harmonic transition-state theory on optB88-vdW//rev-vdW-DF2 run on reaction Ru(tmm)(CO)3* → Ru(tmm)(CO)2* + CO* on Al-terminated RuAl(100) precovered with 14.9 Al per nm², 1.61 nm² cell, tmm: trimethylenemethane (remark: the same calculation in rev-vdW-DF2 missed its lab check on clean surfaces' barriers; the saddle has no imaginary mode on a rigid slab; the surface itself rearranges; the layer is metastable; may be too fast, as any rise to the separated fragments isn't counted) finished: log10 of the reaction probability per collision from the gas (300 °C) = 0.0
harmonic transition-state theory on optB88-vdW//rev-vdW-DF2 run on reaction Ir(EtCp)(CO)2* → Ir(cyclo[C(CHCH3)CHCHCHCH])(CO)2* + H* on Ir(111) precovered with 5.6 CO per nm², 1.61 nm² surface supercell (remark: the same calculation in rev-vdW-DF2 missed its lab check on clean surfaces' barriers; any barrier to entering the layer is left out; may be too fast, as any rise to the separated fragments isn't counted) finished: log10 of the reaction probability per collision from the gas (300 °C, if the layer doesn't block it) = 0.0
harmonic transition-state theory on r2SCAN+rVV10//rev-vdW-DF2 run on the reaction Rh(cod)(Cp)* → Rh(cyclo[CH2CH2CHCHCH2CHCHCH])(Cp)* + H* on Rh(211) precovered with 7.9 NH per nm², 1.78 nm² cell, cod: 1,5-cyclooctadiene (remark: the same calculation in rev-vdW-DF2 missed its lab check on clean surfaces' barriers; any barrier to entering the layer is left out; the slab's lower magnetic state isn't used; may be too fast, as any rise to the separated fragments isn't counted) finished: log10 of the reaction probability per collision from the gas (300 °C, if the layer doesn't block it) = -4.0
harmonic transition-state theory on optB88-vdW//rev-vdW-DF2 run on O2* → 2 O* on CO-precovered Ru(0001) (9.8 CO/nm²), 1.02 nm² surface supercell (remark: the same calculation in rev-vdW-DF2 missed its lab check on clean surfaces' barriers; any barrier to entering the layer is left out) finished: log10 of the reaction probability per collision from the gas (300 °C, if the layer doesn't block it) = 0.0
harmonic transition-state theory on optB88-vdW//rev-vdW-DF2 run on elementary step SiH3N(CH3)2* → N(CH3)2* + SiH3* on NiSi(111) (Ni/Si termination) precovered with 1.3 N,N'-diisopropylacetamidinate per nm², 1.54 nm² cell, iPr-amd: N,N'-diisopropylacetamidinate (remark: the same calculation in rev-vdW-DF2 missed its lab check on clean surfaces' barriers; only an estimate, as no saddle converged; may be too fast, as any rise to the separated fragments isn't counted) finished: log10 of the reaction probability per collision from the gas (300 °C, if the layer doesn't block it) = -2.1
harmonic transition-state theory on optB88-vdW//rev-vdW-DF2 run on dissociation of adsorbed SiH(CH3)3 into adsorbed Si(CH3)3 and H on F-precovered Mo(110) (10.7 F atoms per nm²), 1.12 nm² surface supercell (remark: the same calculation in rev-vdW-DF2 missed its lab check on clean surfaces' barriers; the layer has a lower arrangement that the search missed; the layer rearranges into a higher form than its reference, and a lower one may exist; any barrier to entering the layer is left out; may be too fast, as any rise to the separated fragments isn't counted) finished: log10 of the reaction probability per collision from the gas (300 °C, if the layer doesn't block it) = 0.0
harmonic transition-state theory on RPBE//rev-vdW-DF2 run on elementary step SiCl4* → SiCl3* + Cl* on the Si termination of tetragonal WSi2(112) at 7.2 nm⁻² N precoverage, 1.24 nm² surface supercell (remark: the barrier may be too high, as the path starts above the reactants' lowest state; the saddle has no imaginary mode on a rigid slab; the surface itself rearranges; the layer rearranges into a higher form than its reference, and a lower one may exist) finished: log10 of the reaction probability per collision from the gas (300 °C, if the layer doesn't block it) = -20.9
harmonic transition-state theory on RPBE//rev-vdW-DF2 run on the reaction Si3H8* → SiH3SiH2SiH2* + H* on Si-terminated PtSi(011) (axes b < a < c) precovered with 15.8 Si per nm², 1.58 nm² cell (remark: the search may have missed a lower arrangement of the layer) finished: log10 of the reaction probability per collision from the gas (300 °C) = -14.1